First-principles data

ZnSiO3 (space group C2/m), (100) surface, 19.9 Å film by revPBE => E$_{vac}$ − E$_{VBM}$ 6.14 eV
trigonal CsRbCl$_2$ (space group P$\bar{3}$m1, No. 164), (10$\bar{1}$0) facet, 16.0 Å film by PW91 => E$_{vac}$ − E$_{VBM}$ 6.31 eV
monoclinic Ga$_5$P$_2$As$_2$Sb (space group Cm, No. 8), (010) facet, 6.0 Å film by DFT-LDA => E$_{vac}$ − E$_{VBM}$ 5.14 eV
GeS2 (space group P42/nmc), sheet, 1 layer by DFT-LDA => E$_{vac}$ − E$_{VBM}$ 5.36 eV
monoclinic InBr$_3$ (indium(III) bromide) (space group C2/m, No. 12), 2D sheet, 1 layer by DFT (PBE) => E$_{vac}$ − E$_{VBM}$ 7.26 eV
In2SeS (space group P3m1), sheet, 1 layer by DFT-LDA (remark: doubtful) => E$_{vac}$ − E$_{VBM}$ 6.30 eV
orthorhombic HfSnS$_4$ (space group Imma, No. 74), (110) facet, 5.1 Å film by HSE06@PBE => E$_{vac}$ − E$_{VBM}$ 6.62 eV
Si (silicon), (111) facet, 9.5 Å film, hydrogen-capped by DFT (PBEsol) => E$_{vac}$ − E$_{VBM}$ 4.79 eV
rock salt scandium nitride, (001) facet, 8.9 Å film by DFT (PBE) => E$_{vac}$ − E$_{VBM}$ 3.53 eV
rhombohedral CdSiAs$_2$ (cadmium silicon arsenide) (space group R3m, No. 160), (11$\bar{2}$0) facet, 4.2 Å film by DFT (PBE) => E$_{vac}$ − E$_{VBM}$ 5.38 eV
LiI (space group P63mc), (10-10) surface, 15.8 Å film by DFT (PBE) => E$_{vac}$ − E$_{VBM}$ 6.57 eV [measured: LiI (Fm-3m): ionisation energy 7.3 eV (photoemission threshold)]
Sb2Se2Te (space group R-3m), sheet, 2 layers by r2SCAN+D3(BJ) => E$_{vac}$ − E$_{VBM}$ 5.18 eV
trigonal Cd$_2$STe (space group P3m1, No. 156), (11$\bar{2}$0) facet, 4.3 Å film by r2SCAN meta-GGA => E$_{vac}$ − E$_{VBM}$ 5.99 eV
hexagonal InGaSe$_2$ (space group P6$_3$mc, No. 186), 2D sheet, 1 layer by HSE06@PBE (remark: doubtful) => E$_{vac}$ − E$_{VBM}$ 6.49 eV
NbS2I2, sheet by r2SCAN meta-GGA => E$_{vac}$ − E$_{VBM}$ 5.76 eV
t-zirconium dioxide, (101) facet, 5.9 Å film by DFT (PBE) => E$_{vac}$ − E$_{VBM}$ 6.60 eV
PtSTe, 2D sheet by DFT (PBEsol) (remark: doubtful) => E$_{vac}$ − E$_{VBM}$ 4.65 eV
trigonal SnO$_2$ (tin dioxide) (space group P3$_2$21, No. 154), (0001) facet, 8.3 Å film by MS2 => E$_{vac}$ − E$_{VBM}$ 7.58 eV [measured: SnO2 (P42/mnm): ionisation energy 8.6 eV]
rhombohedral InGaSSe (space group R3m, No. 160), 2D sheet, 2 layers by PBE0@PBE (remark: doubtful) => E$_{vac}$ − E$_{VBM}$ 6.07 eV
rhombohedral LiAlS$_2$ (lithium aluminum disulfide) (space group R3m, No. 160), (11$\bar{2}$0) facet, 7.5 Å film by vdW-DF-cx => E$_{vac}$ − E$_{VBM}$ 6.03 eV
trigonal HfSSe (space group P$\bar{3}$m1, No. 164), 2D sheet, 2 layers by PBE+D3(BJ) => E$_{vac}$ − E$_{VBM}$ 5.68 eV
monoclinic Hf$_3$ZrSSe$_7$ (space group Cm, No. 8), 2D sheet, 1 layer by PBE+D3(BJ) => E$_{vac}$ − E$_{VBM}$ 5.55 eV
1T-tin diselenide, 2D sheet, 2 layers by HSE06 hybrid DFT => E$_{vac}$ − E$_{VBM}$ 6.46 eV
rhombohedral BiSbSe$_2$Te (space group R3m, No. 160), 2D sheet, 2 layers by revPBE+D3(BJ) => E$_{vac}$ − E$_{VBM}$ 5.13 eV